First-principles data

At the DFT-r2SCAN level, Sr2Mo2CP2 (C2/m, no. 12) (+2% (100) biaxial strain, out-of-plane dimension fixed) shows a mean distance to the closest neighbouring atom of 2.360 Å, a shortest bond length from Sr to its first coordination sphere of 2.874 Å and a longest Sr–neighbour distance in the first coordination sphere of 2.874 Å.
According to HSEsol, a sheet of C3NH5Cl has a VBM depth below vacuum of 7.51 eV.
According to DFT-HSE06, ordered GaP0.4As0.2Sb0.4 (Imm2, no. 44) has a theoretical VBM–CBM gap of 0.96 eV.
According to DFT-PBEsol, NaHgPS4 (I-4, no. 82) has an E_f of -0.48 eV per atom.
According to r²SCAN+rVV10, ordered FeIr2Ga0.5Al0.5 (P4/mmm, no. 123) has a magnetization M of 1.13 μB/atom.
According to SevenNet-0 (machine-learned potential), Cr10FeCo (I4/mmm) (remark: without LO-TO splitting) has a highest phonon wavenumber at q = 0 (without LO–TO splitting) of 212 cm-1.
At the DFT-HSE06 level, SnAs2Se2Te2 (I-4m2, no. 119) (same cell size and shape as SnSb2Se2Te2) shows a theoretical VBM–CBM gap of 0.00 eV.
According to DFT-r2SCAN, ordered In0.25Ga0.75P0.5Sb0.5 (Cmm2, no. 35) has an E_f of -0.27 eV per atom.
According to DFT-PBEsol, Ca5Au4Mg (P4/mmm, no. 123) has a V/N of 24.2 Å³/atom.
At the DFT-HSE06 level, Tl2Sc2Bi2S (I4/mmm, no. 139) shows a near-Fermi-level density of states (DOS, window half-width ≈ 0.2 eV) of 0.117 states/eV per atom.
At the PET-MAD-S 1.6 (machine-learned potential) level, LiTlGeF6 (F-43m, no. 216) (remark: without LO-TO splitting) shows a highest phonon wavenumber at q = 0 (without LO–TO splitting) of 581 cm-1.
At the DFT-PBEsol level, CeIrAl4Ga2 (P4/mmm, no. 123) shows a G_H of 60.72 GPa, a VRH Young's modulus of 152.8 GPa, a single-crystal elastic constant C11 of 185.6 GPa, a single-crystal elastic constant C12 of 62.43 GPa, a single-crystal elastic constant C13 of 70.15 GPa and a single-crystal elastic constant C33 of 171.2 GPa.
At the DD-PBE0 level, Sr5Bi2OTe (P4/mmm, no. 123) (at 1.5 GPa) shows a theoretical E_g (direct) of 1.168 eV.
At the DFT-PBEsol level, Cd2Zn5S4Se3 (R3m, no. 160) shows an E_f of -0.68 eV per atom.
According to B1WC, NaO2Cl (Cmcm) has a theoretical E_g (direct) of 4.566 eV.
At the PET-OMAD-S (machine-learned potential) level, PtAg15 (P-6m2, no. 187) shows a lowest q = 0 optical phonon frequency ν_opt (minus sign if imaginary) of 55.11 cm-1.
At the r²SCAN+SOC level, CaLaSe2 (P4/mmm, no. 123) (+0.75% equibiaxial strain in (001)) shows a near-Fermi-level density of states (DOS, window half-width ≈ 0.2 eV) of 0.356 states/eV per atom, an average band velocity magnitude at E_F of 6.863 10⁵ m/s, a strain energy per atom of 1.552 meV/atom and an average in-plane normal stress (+ tensile, − compressive) of 1.176 GPa.
At the r²SCAN+rVV10 level, CrRu2Rh6 (C2/m) (+2.4% biaxial strain in the (001) plane) shows a near-Fermi-level density of states (DOS, window half-width ≈ 0.2 eV) of 1.102 states/eV per atom, a strain energy per atom of 26.81 meV/atom and an average in-plane normal stress (+ tensile, − compressive) of 12.51 GPa.
At the DFT (LDA) level, Ru2NiAl3 (P4/mmm, no. 123) shows a near-Fermi-level density of states (DOS, window half-width ≈ 0.2 eV) of 0.590 states/eV per atom.
At the rVV10 level, FeIr6Cu (P4/mmm, no. 123) (-2.4% axial strain in the [110] direction) shows a near-Fermi-level density of states (DOS, window half-width ≈ 0.2 eV) of 1.410 states/eV per atom, a spin polarization P close to the Fermi level of 16.92 %, a largest single-site spin moment (m_max) of 2.389 Bohr magnetons, a strain energy per atom of 9.869 meV/atom and a uniaxial normal stress (compression negative) of -9.450 GPa.
At the SevenNet-l3i5 (machine-learned potential) level, BS (P63/mmc, no. 194) (remark: doubtful: it includes the strain energy of another functional's geometry) shows an energy per atom referenced to the R-3m structure of 1622 meV/atom.
At the MACE-MPA-0 (machine-learned potential) level, La2Pt3Zn3 (Amm2, no. 38) shows a V/N of 20.7 Å³/atom.
At the DFT-PBEsol level, Ti3Cu5 (Cmmm) (on the lattice of Ti3Co5) shows a near-Fermi-level density of states (DOS, window half-width ≈ 0.2 eV) of 0.969 states/eV per atom.
At the evGW@r²SCAN level, Sr2LaNbO6 (C2/m, no. 12) shows a theoretical E_g (direct) of 5.674 eV.